Calculated properties

crystal; symmetry; case; method; remark; result
trigonal TiNb2Ru3; P-3m1; (11-20)-oriented surface, 8.8 Å thick film; DFT (r2SCAN); doubtful; electronic DOS in a window of about ±0.2 eV centered on the Fermi energy 0.586 states/eV per atom
Sc5Se4S; I4/m; (110) surface, 12.0 Å film; DFT (r2SCAN); -; electronic DOS in a window of about ±0.2 eV centered on the Fermi energy 0.485 states/eV per atom
Au6AgSn8; R-3; (11-20) surface, 8.1 Å film; r2SCAN+SOC; doubtful; electronic DOS in a window of about ±0.2 eV centered on the Fermi energy 0.366 states/eV per atom
rhombohedral KPtF6; R-3; (11-20)-oriented surface, 7.4 Å thick film; N12; -; electronic DOS in a window of about ±0.2 eV centered on the Fermi energy 1.557 states/eV per atom
tetragonal MgNi2Al; P4/mmm; -; WC; -; "electronic DOS in a window of about ±0.2 eV centered on the Fermi energy 0.526 states/eV per atom; average electron speed at the Fermi level 4.954 10⁵ m/s"
monoclinic In2Sn; C2/m; (001)-oriented surface, 13.0 Å thick film; DFT (r2SCAN); doubtful; electronic DOS in a window of about ±0.2 eV centered on the Fermi energy 0.396 states/eV per atom
Ta5W4Ru; -; (110) thin film, approx. thickness 9 Å, Ni instead of the outermost Ru; vdW-DF2; -; electronic DOS in a window of about ±0.2 eV centered on the Fermi energy 0.812 states/eV per atom
monoclinic Ni4Au2Sn7; C2/m; (100)-oriented surface, 6.6 Å thick film; hybrid DFT (HSE06); -; electronic DOS in a window of about ±0.2 eV centered on the Fermi energy 0.507 states/eV per atom